PET-OMat-S (machine-learned potential) gives the gadolinium cobalt germanide GdCoGe3 [Pmn21] a lowest optical-branch frequency at the BZ center (negative for an imaginary mode) of 57.12 cm⁻¹.
DFT (PBEsol) gives orthorhombic tridymite (SiO2) [C2221] (+2% uniaxial strain parallel to [100]) an E_strained − E_unstrained of 0.509 meV atom⁻¹ and a uniaxial stress (+ tensile, − compressive) of 1.021 GPa.